Computed values

- TiN(111) with a full monolayer of O at the next-layer N lattice sites and 1/3 ML H bonded to O, full inhibitor layer of butylphosphonic acid (bound by BuPO3H2 → BuPO3H2*), 1.62 nm² cell, 4.9 molecules per nm²: rev-vdW-DF2//r²SCAN+rVV10 (remark: r2SCAN+rVV10 missed its lab check on layers' densities and losses) average energy change of the reaction per molecule -1.67 eV, reaction energy of putting back the most weakly held molecule -1.36 eV
- amorphous SiO2 with 4.1 OH per nm², full inhibitor layer of chlorotrimethylsilane (bound by SiMe3Cl + H* → SiC3H9* + HCl), 1.45 nm² cell, 2.8 molecules per nm²: optB88-vdW//r²SCAN+rVV10 (remark: r2SCAN+rVV10 missed its lab check on layers' densities and losses; one patch of a glass that a learned potential made; the slab has a lower form; this layer may not form) average energy change of the reaction per molecule -0.33 eV, reaction energy of putting back the most weakly held molecule -0.08 eV
- clean Ru(0001) surface, full inhibitor layer of trimethylamine (bound by NMe3 → C3H8N* + ½ H2), 1.57 nm² cell, 3.2 molecules per nm²: rev-vdW-DF2//r²SCAN+rVV10 (remark: r2SCAN+rVV10 missed its lab check on layers' densities and losses) average energy change of the reaction per molecule -0.75 eV, reaction energy of putting back the most weakly held molecule -0.32 eV
- clean Cu(111) surface, full inhibitor layer of chlorotrimethylsilane (bound by SiMe3Cl → SiC3H9* + Cl*), 1.48 nm² cell, 2.0 molecules per nm²: RPBE//r²SCAN+rVV10 (remark: r2SCAN+rVV10 missed its lab check on layers' densities and losses; this layer may not form) average energy change of the reaction per molecule 0.87 eV, reaction energy of putting back the most weakly held molecule 0.94 eV
- a-HfO2 slab with 6.7 surface OH per nm², full inhibitor layer of butyl(dimethylamino)dimethylsilane (bound by SiMe2(nBu)(NMe2) + H* → SiC6H15* + C2H7N), 1.19 nm² cell, 2.5 molecules per nm²: HSE06-D3(BJ)//r²SCAN+rVV10 (remark: r2SCAN+rVV10 missed its lab check on layers' densities and losses; one patch of a glass that a learned potential made) average energy change of the reaction per molecule -1.33 eV, reaction energy of putting back the most weakly held molecule -1.07 eV